Calculated properties

According to HSE, Zr at the Al position (Zr_Al) in Al4Sb3As (No. 215) (ordered structure, atoms exchanged with the bulk elements) (remark: a hybrid suits this metal reservoir poorly; not checked against measurements) has a formation energy with the Fermi level at midgap of 1.04 eV, a thermodynamically stable charge state at E_F = E_VBM + E_g/2 of 1 e, a defect formation energy at the valence band maximum (q = +1) of 0.32 eV and a defect formation energy at the valence band maximum (q = 0) of 1.18 eV.

According to HSE, an interstitial Li atom (Li_i) in AlGa7As8 (No. 216) (ordered structure, atoms exchanged with the bulk elements) (remark: a lower state may be missing; not checked against measurements) has a formation energy with the Fermi level at midgap of -0.42 eV, a thermodynamically stable charge state at E_F = E_VBM + E_g/2 of 1 e and a defect formation energy at the valence band maximum (q = +1) of -1.16 eV.

At the HSE level, Hf on In's site in InAl3As4 (P-43m) (an ordered alloy, with the pure elements as reservoirs) (remark: a hybrid suits this metal reservoir poorly; not checked against measurements) shows a formation energy with the Fermi level at midgap of 0.38 eV, a thermodynamically stable charge state at E_F = E_VBM + E_g/2 of 1 e, a defect formation energy at the valence band maximum (q = +1) of -0.69 eV and a defect formation energy at the valence band maximum (q = 0) of 0.98 eV.

According to HSE, B on P's site in GaAl3P4 (P-43m) (an ordered alloy, with the pure elements as reservoirs) (remark: not checked against measurements) has a formation energy with the Fermi level at midgap of 3.80 eV, a thermodynamically stable charge state at E_F = E_VBM + E_g/2 of -1 e, a defect formation energy at the valence band maximum (q = 0) of 4.40 eV, a defect formation energy at the valence band maximum (q = -1) of 4.96 eV and a defect formation energy at the valence band maximum (q = -2) of 6.15 eV.